Computed values

Crystal	Case	Theory	Remark	Result
clean Si(001)-(2×1) apart from the reaction site	reaction PH2* → PH* + H* (decomposition of an adsorbed fragment; the group's H moves to a surface Si atom that is three or more bonds from its site, and its P atom bonds to a surface Si atom that is bonded to its site) at neighbouring atoms of two dimers in one row (Si-PH2 and Si-H), 2.36 nm² slab cell	transition-state theory on rev-vdW-DF2//r2SCAN+rVV10	r2SCAN+rVV10 missed its lab check on barriers; a state with two lone dangling bonds may have a lower, spin-polarized form; the reference surface isn't in its lowest form	log10 of the rate constant of crossing the barrier in s⁻¹ (400 °C) 8.0; log10 of the rate constant of crossing the barrier in s⁻¹ (600 °C) 8.9; log10 of the rate constant of crossing the barrier in s⁻¹ (800 °C) 9.5; log10 of the rate constant of crossing the barrier in s⁻¹ (1000 °C) 9.9
hydroxylated α-cristobalite SiO2(101) (4.9 OH/nm², single silanols)	etch step (*O)3ZrF + HCl(g) → (*O)2ZrClF···*OH (HCl adding across the Zr-O back bond; Zr in place of the reacting Si atom), periodic slab with a lateral area of 1.63 nm²	transition-state theory on r2SCAN+rVV10	this method missed its lab check on barriers; a lower adsorbed state, with the proton already passed, may exist	log10 of the rate constant of crossing the barrier in s⁻¹ (from the adsorbed state, 25 °C) 9.1; log10 of the rate constant of crossing the barrier in s⁻¹ (from the adsorbed state, 250 °C) 10.3; log10 of the rate constant of crossing the barrier in s⁻¹ (from the adsorbed state, 600 °C) 11.0
Si(001) 2×1 surface with the first layer replaced by Ge, without co-adsorbates	reaction SiH2* → SiH* + H* (decomposition of an adsorbed fragment; the group's H moves to a surface Ge atom that is bonded to its site) bridging neighbouring atoms of two dimers in one row (Ge and Ge), 2.36 nm² slab cell	transition-state theory on RPBE//r2SCAN+rVV10	r2SCAN+rVV10 missed its lab check on barriers; the reference surface relaxed to a lower form	log10 of the rate constant of crossing the barrier in s⁻¹ (400 °C) 4.6; log10 of the rate constant of crossing the barrier in s⁻¹ (600 °C) 6.6; log10 of the rate constant of crossing the barrier in s⁻¹ (800 °C) 7.8; log10 of the rate constant of crossing the barrier in s⁻¹ (1000 °C) 8.7
clean (001)-oriented Si0.75Ge0.25 surface with a 2×1 surface unit cell	reaction GeH4(g) → GeH3* + H* (dissociative adsorption) at the two atoms of one dimer (bare Si and bare Si), 2.41 nm² slab cell	transition-state theory on rev-vdW-DF2//r2SCAN+rVV10	r2SCAN+rVV10 missed its lab check on barriers; one random arrangement of the alloy	log10 of the rate constant of crossing the barrier in s⁻¹ (from the adsorbed state, 800 °C) 10.2; log10 of the rate constant of crossing the barrier in s⁻¹ (from the adsorbed state, 1000 °C) 10.5